DFT results

Crystal, Space group, Case, Functional, Theoretical band gap [eV]
Ru₂CoNiAl₂, "P2/m, no. 10", -, LAK, 0.00
MgPbO₂, "P4mm, no. 99", "two-dimensional structure, 4L", HSE06@PBE, 2.58